First-principles data

Within DFT-r2SCAN, rhombohedral BeTiO3 [R3c, no. 161] is found to have a density of 3.84 g/cm³, an energy above competing phases of 142 meV/atom and a cohesive energy of 6.45 eV/atom.